Simulation summary

ZrV2O6 (space group Pca21); r2SCAN+U (remark: the magnetic order is undecided); magnetic moment: 0.2 μB/atom
K7Mg3Os2Ta2O12F9 (space group P4/nmm); r2SCAN+rVV10; maximum on-site magnetic moment: 1.14 Bohr magnetons; μ0M: 0.00 T; ferromagnetic stabilization energy relative to the lowest competing magnetic order: -172.5 meV per magnetic atom
LiTcO4 (space group Cmcm); the RPA on the volume (on r2SCAN's orbitals); equilibrium volume V0 within the random phase approximation (RPA): 12.93 Å3/atom
Hf3MoN6 (space group Pna21); r2SCAN; magnetic moment: 0.0 μB/atom